Simulation summary

1. gaseous Ir(NMe2)3⁻, doublet, anion of: tris(dimethylamido)iridium: ωB97X-D3(BJ) vibrational zero-point energy 6.615 eV
2. c-C(O)CCHCH2CCHCHCH2/Rh(211): r²SCAN+rVV10//rev-vdW-DF2 (remark: the same calculation in rev-vdW-DF2 missed its lab check; the slab's lower magnetic state isn't used) energy of formation from H2O(g), CH4(g) and H2(g) 8.64 eV